ZnEt2 adsorbed on fluorinated hexagonal La2O3(0001), with 15.0 F per nm² (not dissociated, surface concentration 0.83E14 cm-2) was studied in r²SCAN+rVV10 (remark: one of several forms of this termination; the surface is metastable, as it has a lower form), where its adsorption-induced deformation energy of the surface equals 0.10 eV, its deformation energy of the adsorbate equals 0.12 eV, its interaction energy of the strained adsorbate and surface in the distortion/interaction analysis equals -0.97 eV and its ΔE_c,nl on adsorption (nonlocal dispersion term) equals -0.40 eV.
Within r²SCAN+rVV10, B2H6 adsorbed on GaN(0001), with OH on three in four of the top Ga atoms and H2O on the rest (coverage 0.95 per nm², intact) (remark: the slab has an unscreened polarization field; the surface is metastable, as it has a lower form; at best metastable, as a reacted form is lower in r2SCAN+rVV10) is found to have an adsorption-induced deformation energy of the surface of 0.01 eV, a deformation energy of the adsorbate of 0.00 eV, an interaction energy of the strained adsorbate and surface in the distortion/interaction analysis of -0.32 eV and a ΔE_c,nl on adsorption (nonlocal dispersion term) of -0.17 eV.
Within r²SCAN+rVV10, Au(111) with adsorbed CH4 and no other surface species or termination layer (not dissociated, surface concentration 0.86E14 cm-2) (remark: the real surface's reconstruction is left out) is found to have an adsorption-induced deformation energy of the surface of 0.00 eV, a deformation energy of the adsorbate of 0.00 eV, an interaction energy of the strained adsorbate and surface in the distortion/interaction analysis of -0.18 eV, a ΔE_c,nl on adsorption (nonlocal dispersion term) of -0.13 eV, an adsorption-induced change in zero-point energy of 0.01 eV and an ω_max of the adsorbate (harmonic) of 3136 cm^-1.
aniline adsorbed on α-quartz SiO2(10-10) with 7.6 vicinal silanols per nm² (not dissociated, surface concentration 0.76E14 cm-2) was studied in r²SCAN+rVV10, where its adsorption-induced deformation energy of the surface equals 0.29 eV, its deformation energy of the adsorbate equals 0.07 eV, its interaction energy of the strained adsorbate and surface in the distortion/interaction analysis equals -1.14 eV and its ΔE_c,nl on adsorption (nonlocal dispersion term) equals -0.30 eV.
Within r²SCAN+rVV10, SiMe3(NMe2) adsorbed on fluorinated α-Al2O3(0001), with 5.1 terminal F and 5.1 bridging F per nm² (not dissociated, surface concentration 0.73E14 cm-2) (remark: a bond of the surface opens) is found to have an adsorption-induced deformation energy of the surface of 1.94 eV, a deformation energy of the adsorbate of 0.47 eV, an interaction energy of the strained adsorbate and surface in the distortion/interaction analysis of -4.07 eV and a ΔE_c,nl on adsorption (nonlocal dispersion term) of -0.57 eV.
SiH2(NEt2)2 adsorbed on bare Pt(111) (not dissociated, surface concentration 0.60E14 cm-2) was studied in r²SCAN+rVV10 (remark: at best metastable, as a reacted form is lower in r2SCAN+rVV10), where its adsorption-induced deformation energy of the surface equals 0.02 eV, its deformation energy of the adsorbate equals 0.38 eV, its interaction energy of the strained adsorbate and surface in the distortion/interaction analysis equals -2.08 eV and its ΔE_c,nl on adsorption (nonlocal dispersion term) equals -0.96 eV.
MoCl5 adsorbed on hydroxylated bixbyite In2O3(111), with 3.4 bridging OH per nm² (coverage 0.56 per nm², intact) was studied in r²SCAN+rVV10 (remark: partly dissociated, with a bond stretched by over 18%; at best metastable, as a reacted form is lower in r2SCAN+rVV10; a bond of the surface opens), where its adsorption-induced deformation energy of the surface equals 4.21 eV, its deformation energy of the adsorbate equals 2.54 eV, its interaction energy of the strained adsorbate and surface in the distortion/interaction analysis equals -10.45 eV, its ΔE_c,nl on adsorption (nonlocal dispersion term) equals -0.52 eV, its adsorption-induced change in zero-point energy equals 0.02 eV and its ω_max of the adsorbate (harmonic) equals 895 cm^-1.
CoCp2 adsorbed on 4H-SiC(0001), with one H on each top Si atom (coverage 1.02 per nm², intact) was studied in r²SCAN+rVV10 (remark: the gap nearly closes, so it's sensitive to the cell and method), where its adsorption-induced deformation energy of the surface equals 0.00 eV, its deformation energy of the adsorbate equals 0.00 eV, its interaction energy of the strained adsorbate and surface in the distortion/interaction analysis equals -0.38 eV and its ΔE_c,nl on adsorption (nonlocal dispersion term) equals -0.30 eV.
ZrCl4 adsorbed on bare Si(111), with adatoms and rest atoms (2×2) (coverage 0.65 per nm², intact) was studied in r²SCAN+rVV10 (remark: partly dissociated, with a bond stretched by over 18%; at best metastable, as a reacted form is lower in r2SCAN+rVV10), where its adsorption-induced deformation energy of the surface equals 0.35 eV, its deformation energy of the adsorbate equals 2.71 eV, its interaction energy of the strained adsorbate and surface in the distortion/interaction analysis equals -4.38 eV, its ΔE_c,nl on adsorption (nonlocal dispersion term) equals -0.43 eV, its adsorption-induced change in zero-point energy equals 0.01 eV and its ω_max of the adsorbate (harmonic) equals 403 cm^-1.
Within r²SCAN+rVV10, MoCl5 adsorbed on bare AlN(10-10) (coverage 1.08 per nm², intact) (remark: partly dissociated, with a bond stretched by over 18%; at best metastable, as a reacted form is lower in r2SCAN+rVV10) is found to have an adsorption-induced deformation energy of the surface of 2.15 eV, a deformation energy of the adsorbate of 4.75 eV, an interaction energy of the strained adsorbate and surface in the distortion/interaction analysis of -12.96 eV, a ΔE_c,nl on adsorption (nonlocal dispersion term) of -0.68 eV, an adsorption-induced change in zero-point energy of 0.04 eV and an ω_max of the adsorbate (harmonic) of 474 cm^-1.
Within r²SCAN+rVV10, WF6 adsorbed on bare ZrN(100) (coverage 0.73 per nm², intact) is found to have an adsorption-induced deformation energy of the surface of 0.91 eV, a deformation energy of the adsorbate of 5.74 eV, an interaction energy of the strained adsorbate and surface in the distortion/interaction analysis of -11.88 eV and a ΔE_c,nl on adsorption (nonlocal dispersion term) of -0.49 eV.
Within r²SCAN+rVV10, Hf(NEtMe)4 adsorbed on fluorinated bixbyite Y2O3(111), with 3.1 bridging F per nm² (not dissociated, surface concentration 0.52E14 cm-2) is found to have an adsorption-induced deformation energy of the surface of 0.58 eV, a deformation energy of the adsorbate of 1.57 eV, an interaction energy of the strained adsorbate and surface in the distortion/interaction analysis of -4.37 eV and a ΔE_c,nl on adsorption (nonlocal dispersion term) of -1.07 eV.